Computed values

At the hybrid DFT (HSE06) level, ordered Sn<sub>0.3</sub>Si<sub>0.7</sub> (No. 119) (ε<sub>biax</sub> = -0.5% in the (001) plane) shows an energy relative to the unstrained cell of 0.541 meV/atom and a mean in-plane stress, positive in tension of -0.704 GPa.